DFT results

Q: What does a mean-field microkinetic model on RPBE//rev-vdW-DF2 (worse than guessing on published processes) give for Ru growth on Ru(101̄5) by thermal ALD with alternating pulses of Ru(acac)3 and N₂H₄ (doses: 10 Pa for 2 s then 100 Pa for 10 s, with 5 s purges, acac: acetylacetonate) (remark: this model missed its lab check; every site acts as a step edge in the model; the precursor already loosens a ligand as it lands; the model has no sink for the precursor's carbon, so any that stays limits growth; no growth of Ru; that may be false, as this functional puts deposition too far uphill)?
A: The net Ru GPC at 200 °C is 0.00 atoms/nm² and the net Ru GPC at 300 °C is 0.00 atoms/nm².